Simulation summary

Pt1 S6 Se2 Ti3 (P3m1, No. 156) / r2SCAN+D3(BJ) / computed band gap 0.00 eV
Ni1 Pd1 S4 Sr2 (C2/m, No. 12), with the lattice vectors of Sr2NiPdSe4 / HSE06 / computed band gap 1.89 eV
Mg1 Se2 Zn1 (Pmm2, No. 25) / CAM-B3LYP / computed band gap 5.52 eV
MnGeO4 (C2/m) / rVV10 / computed band gap 1.09 eV